DFT results

Al(CH₃)₃F(a) + RuF₄(a) → Al(CH₃)₂F(a) + Ru(CH₃)F₄(a) on a Ru(0001) surface / harmonic transition-state theory on r²SCAN+rVV10//rev-vdW-DF2 (remark: the same calculation in rev-vdW-DF2 missed its lab check on barriers; a bond is so stretched that an adsorbate may be little more than its pieces; a pose with a barely broken bond is lower; the path may not begin at the reactant's pose; only an estimate, as no saddle converged; a reactant or product has no intact minimum; further bonds break past the saddle) / lg(kf/s⁻¹) at 200 °C, site-normalised, unit coverages -3.5 / lg(kf/s⁻¹) at 300 °C, site-normalised, unit coverages -0.7 / lg(kf/s⁻¹) at 400 °C, site-normalised, unit coverages 1.2